Computed values

Formula	Space group	Theory	Remark	E_mix (ref. CuGePS and AgGePS, both R3m) [meV per atom]
Cu3AgGe4P4S4	R3m	SCAN+rVV10	doubtful: it includes the strain energy of another functional's geometry	13.33